Computed values

Formula	Case	Method	Remark	in-plane surface stress τ in the direction of the 5.24 Å cell vector (positive in tension) [N/m]	Diagonal component of the surface stress tensor perpendicular to the 5.24 Å lattice vector (tension taken as positive) [N/m]	Shear surface stress along the 5.24 Å cell edge (absolute value) [N/m]
unsupported 6-cation-layer Hf$_{0.5}$Zr$_{0.5}$O$_{2}$ (001) slab cleaved from the antipolar Pbca phase	2 HF adsorbed on each side of the slab per 53 Å² cell, Hf and Zr on alternating planes, indexed to a 10.0 × 5.2 × 5.1 Å bulk cell	r2SCAN+rVV10	not checked against measurements	0.27	0.57	0.00